Computed values

1. Mg5S4Se (space group R3m): LDA direction-averaged hole mass mh (harmonic mean) 0.708 m_e